Computed values

harmonic transition-state theory on rev-vdW-DF2 gives the step from cyclo[CCH2CH2CHCHCH2CH2CH]* and O* (initial state) to cyclo[CCCH2CH2CHCHCH2CH2]* and OH* (final state) on the Ir(100) facet (remark: this method missed its lab check on barriers) a log10 of the forward reaction rate per site in s⁻¹ at unit coverages and 200 °C of 10.1, a log10 of the forward reaction rate per site in s⁻¹ at unit coverages and 300 °C of 10.7, a log10 of the forward reaction rate per site in s⁻¹ at unit coverages and 400 °C of 11.0 and a log10 of the reverse rate coefficient in s⁻¹ per surface site at 300 °C, for unit coverages of the reacting species of 3.7.